Calculated properties

| compound | case | functional | remark | ΔEB(O 1s) with respect to the pristine-film O average [eV] |
|---|---|---|---|---|
| amorphous indium gallium zinc oxide with an atomic ratio of In:Ga:Zn = 1:2:1 | O atom (neighbours Zn at 1.87 Å (which has 3 O), Ga at 1.88 Å (5 O), Zn at 2.09 Å (4 O), In at 2.36 Å (6 O); 2.41 Å from the defect) at an O vacancy (charge +2; the missing O was bonded to 1 Ga and 3 Zn; nearest metals Zn at 2.2 Å, Zn at 2.4 Å, Ga at 2.7 Å, Zn at 2.9 Å and In at 3.5 Å) | LAK ΔSCF on r2SCAN geometries | not checked against measurements; a learned potential made the glass; without the cell's charged background, about 0.2 eV higher per unit of positive charge | -0.15 |